Computed values

With SevenNet-l3i5 (machine-learned potential), we obtain for the (111) face of fluorite-type PtIn$_{2}$ (14.9 Å film) a surface energy of 0.58 J m-2.
With GGA-PBEsol, we obtain for the (11-20) face of trigonal AlBNP (P3m1) (7.9 Å film) (remark: doubtful: it includes the strain energy of another functional's geometry) a surface energy of 1.42 J m-2.
Calculations on the (11-20) face of α-molybdenum diboride (4.5 Å film) with GGA-PBEsol yield a surface energy of 2.63 J m-2.
Calculations on the (10-10) face of hexagonal cobalt(II) selenide (CoSe) (P6$_{3}$/mmc) (6.2 Å film) with GGA-PBE (remark: doubtful: it includes the strain energy of another functional's geometry) yield a surface energy of 0.49 J m-2.
Calculations on the (001) face of orthorhombic nickel monoboride (NiB) (Cmcm) (7.4 Å film) with GGA-PBEsol yield a surface energy of 2.84 J m-2.
With r²SCAN, we obtain for the (010) surface of Ti2CN (C2/m) (6.0 Å film) (remark: doubtful: it includes the strain energy of another functional's geometry) a surface energy of 3.44 J m-2.
Calculations on the (010) surface of HfTiO4 (P21/m) (5.5 Å film) with MACE-MPA-0 (machine-learned potential) (remark: doubtful: the cell's symmetry or starting geometry may have kept it from a lower structure) yield a surface energy of 0.87 J m-2.
Calculations on the (100) face of monoclinic GeSiN$_{2}$O (P2$_{1}$) (9.6 Å film) with WC (remark: doubtful: it includes the strain energy of another functional's geometry) yield a surface energy of 1.73 J m-2.
Calculations on the (010) face of orthorhombic chromium tungsten boride (CrWB$_{2}$) (Amm2) (9.1 Å film) with rVV10 (remark: doubtful: it includes the strain energy of another functional's geometry) yield a surface energy of 4.00 J m-2.
With PET-OMat-S (machine-learned potential), we obtain for the (11-20) face of trigonal magnesium silicon arsenide (MgSiAs$_{2}$) (P3m1) (6.0 Å film) a surface energy of 0.33 J m-2.
With DFT-LDA, we obtain for the (10-11) surface of rhombohedral Sb (R-3m) (3.6 Å film) a surface energy of 0.39 J m-2.
Calculations on the (001) surface of In (I4/mmm) (15.7 Å film) with r2SCAN+D3(BJ) (remark: doubtful: it includes the strain energy of another functional's geometry) yield a surface energy of 0.56 J m-2. As measured, In (I4/mmm) has a mean surface energy of 0.63 J/m² (generally measured just below the melting point).
Calculations on the (001) surface of B20 CoGe (P213) (4.6 Å film) with PBE+rVV10L (remark: doubtful: it includes the strain energy of another functional's geometry) yield a surface energy of 1.53 J m-2.
Calculations on the (10-10) face of hexagonal lutetium (Lu) (P6$_{3}$/mmc) (9.1 Å film) with GGA-PBE yield a surface energy of 1.08 J m-2.
Calculations on the (100) face of orthorhombic lead cadmium selenide (PbCd$_{4}$Se$_{5}$) (Imm2) (4.4 Å film) with GGA-PBE yield a surface energy of 0.19 J m-2.
With PET-OMAD-S (machine-learned potential), we obtain for the (001) face of MnP-type chromium monophosphide (5.9 Å film) a surface energy of 2.50 J m-2.
With PET-OMat-S (machine-learned potential), we obtain for the (11-20) face of Sm-type metallic lithium (6.1 Å film) a surface energy of 0.45 J m-2.
Calculations on the (110) face of tetragonal WGeSi (I4mm) (9.2 Å film) with SevenNet-l3i5 (machine-learned potential) yield a surface energy of 1.57 J m-2.
With SevenNet-l3i5 (machine-learned potential), we obtain for the (100) face of orthorhombic In$_{5}$N$_{4}$As (Imm2) (3.7 Å film) a surface energy of 0.62 J m-2.
Calculations on the (100) face of monoclinic Ni$_{2}$GeSi (P2$_{1}$) (9.1 Å film) with RPBE (remark: doubtful: it includes the strain energy of another functional's geometry) yield a surface energy of 0.25 J m-2.
With GGA-PBE, we obtain for the (11-20) surface of PdInSn (P3m1) (6.8 Å film) a surface energy of 0.57 J m-2.
Calculations on the (110) face of cubic aluminum nitride (AlN) (F-43m) (10.9 Å film) with RPBE yield a surface energy of 2.27 J m-2.
With GGA-PBEsol, we obtain for the (100) surface of Pd2GeSi (Pmn21) (6.9 Å film) a surface energy of 1.45 J m-2.
Calculations on the (100) surface of W2MoSi6 (C2/m) (17.6 Å film) with GGA-PBE (remark: doubtful: it includes the strain energy of another functional's geometry) yield a surface energy of 2.43 J m-2.
With GGA-PBE, we obtain for the (11-20) surface of ScAlO3 (R-3) (7.6 Å film) a surface energy of 1.40 J m-2.
With GGA-PBEsol, we obtain for the (110) surface of B2 RuAl (Pm-3m) (8.4 Å film) a surface energy of 2.51 J m-2.
Calculations on the (001) surface of TaNb2CN2 (Immm) (14.0 Å film) with PET-MAD-S 1.6 (machine-learned potential) yield a surface energy of 1.83 J m-2.
With r²SCAN, we obtain for the (010) face of orthorhombic hafnium tantalum niobium oxide (HfTa$_{2}$NbO$_{8}$) (Imm2) (10.5 Å film) (remark: doubtful: it includes the strain energy of another functional's geometry) a surface energy of 1.03 J m-2.
Calculations on the (100) face of orthorhombic iridium nickel germanide (IrNiGe$_{2}$) (Pmn2$_{1}$) (5.4 Å film) with GGA-PBE yield a surface energy of 1.51 J m-2.
With GGA-PBEsol, we obtain for the (100) face of orthorhombic B$_{3}$Sb$_{2}$As (Imm2) (5.4 Å film) a surface energy of 1.40 J m-2.
Calculations on the (001) face of orthorhombic Ti$_{3}$CN$_{2}$ (Immm) (13.6 Å film) with GGA-PBE yield a surface energy of 2.59 J m-2.
Calculations on the (10-10) surface of AlCu (R-3m) (7.1 Å film) with EAM (force field) yield a surface energy of 1.36 J m-2.